First-principles data

According to r²SCAN, Ti2FePtSb2 [I-42d] (for T = 600 K) has a κph ∥ a of 5.0 W/(m·K), a lattice thermal conductivity κl in the b direction of 5.0 W/(m·K) and a lattice thermal conductivity along the c axis of 4.7 W/(m·K).

According to r²SCAN, GaVO4 [Cmcm] (for T = 300 K) has a κph ∥ a of 15 W/(m·K), a lattice thermal conductivity κl in the b direction of 12 W/(m·K) and a lattice thermal conductivity along the c axis of 11 W/(m·K).

According to r2SCAN+rVV10, YbI2 [P-3m1] (for T = 300 K) has a κph ∥ a of 2.5 W/(m·K), a lattice thermal conductivity κl in the b direction of 2.5 W/(m·K) and a lattice thermal conductivity along the c axis of 0.61 W/(m·K).

According to r²SCAN, Li3CeBi2 [P-3m1] (for T = 600 K) has a κ_lat of 1.8 W/(m·K), a lattice thermal conductivity without isotope scattering of 1.8 W/(m·K), a lattice contribution to the thermal conductivity with 100 nm grains of 1.4 W/(m·K), a phononic thermal diffusivity of 1.1 mm²/s, an isochoric heat capacity per unit volume of 1.68 MJ/(m³ K) and a mode-heat-capacity-weighted average anharmonic linewidth as a percentage of frequency of 6.3.